DFT results

PBEsol predicts that wurtzite-type Ga₀.₇₅Sc₀.₂₅N with aluminum substituted on 50% of the cation sites (fully relaxed, one Al₂₄Sc₁₂Ga₁₂N₄₈ SQS, lowest unconstrained polarization switching pathway found for 48 f.u.) (remark: not checked against measurements) has a polarization switching barrier of 76.2 meV per formula unit.

PBEsol gives Ge-doped polar orthorhombic ZrO₂ (Pca2₁) with Ge on 6.25% of cation sites (film orientation (001), biaxial strain +2%, one Zr₃₀Ge₂O₆₄ SQS, switching path: uniform, via Pbcm, oxygen through the cation planes) (remark: not checked against measurements) a polarization switching barrier of 179.4 meV per formula unit, an energy of the switched state referenced to the as-built state, dopants staying on the same sites of 0.3 meV per formula unit and a spontaneous polarization P_s (half the switched charge along c) of 79.8 μC cm⁻².